GaN(10-10), with one NH2 on each top Ga and one H on each top N, etch step *Ga + *NH + HF(g) + H2O(g) → *Ga-F + *NH-H + H2O(g) (HF splitting its H-F bond over Ga and NH, with H2O as the proton's relay), 0.99 nm² cell
functional: r²SCAN+rVV10
highest occupied level of the slab (before the step, relative to vacuum): -5.09 eV
lowest unoccupied level of the slab (before the step, relative to vacuum): -2.53 eV
change in the cell's outward dipole (at the transition state, from the surface before the step): -0.49 e Å

Ga2O3 (amorphous), O atom (bonded to 3 Ga at 1.84 to 2.00 Å) (the 2nd highest in coupling of 3 such), defect-free, quenched sample 6
functional: r²SCAN with semicore states
remark: such values missed their lab check; a learned potential made the glass
quadrupole coupling C_Q of ¹⁷O: 5.90 MHz

SiH3SiHSiH3 on Ni/Si-terminated NiSi(111) with 1.7 preadsorbed CH2CHCH2 per nm², 1.16 nm² cell
functional: r²SCAN+rVV10//rev-vdW-DF2
remark: the same calculation in rev-vdW-DF2 missed its lab check on clean surfaces
formation energy (against SiH4(g) and H2(g)): -1.21 eV
change in adsorption energy from the clean surface (positive if weaker): 0.01 eV

amorphous phase of In-Ga-Zn-O with 1:1:2 cation stoichiometry, O atom (bonded to 2 In and 2 Zn; 3.30 Å from the defect) at an O vacancy holding one H (charge +1; as H on metal; the missing O was bonded to 1 In, 1 Ga and 2 Zn; nearest metals Ga at 1.8 Å, Zn at 2.2 Å, In at 2.5 Å, Zn at 2.9 Å and Ga at 3.2 Å)
functional: DFT-r2SCAN
remark: such values missed their lab check; a learned potential made the glass
quadrupole coupling C_Q of ¹⁷O: -4.64 MHz
field-gradient asymmetry η: 0.52

rutile GeO2 (P42/mnm), Mo on Ge's site, charge 0, spin 1, about D2h symmetry, nucleus: Mo with 6 O at 1.97 to 1.99 Å, part of the defect and with the most spin
functional: DFT-HSE06
remark: not checked against measurements
quadrupole coupling eQVzz/h of ⁹⁵Mo: 10.5 MHz
field-gradient asymmetry η: 0.57

CuInP2S6-type monolayer of CuBiP2Se6 in its polar form, the polar form is taken with its dipole pointing up, in an applied vertical field D/ε0, positive upward, atoms held fixed
functional: DFT-PBEsol
remark: not checked against measurements
out-of-plane electronic polarizability per area over ε0 (slope of the potential step against the field): 5.64 Å

dissociation of adsorbed CHCOH into adsorbed CHCO and H on Rh(100)
functional: r²SCAN+rVV10//rev-vdW-DF2
remark: the same calculation in rev-vdW-DF2 missed its lab check
activation barrier from the adsorbed reactant: 1.12 eV
energy of the transition state relative to the gas-phase reactant: -3.24 eV

elementary step cyclo[C(C(CH2)(CH3))CHCHC(CH3)(O)CHCH]* -> cyclo[C(C(CH)(CH3))CHCHC(CH3)(O)CHCH]* + H* on the Ru(10-11) surface
functional: harmonic transition-state theory on RPBE//rev-vdW-DF2
log10 of the backward rate constant in s⁻¹ (300 °C, per site at unit coverages): 4.9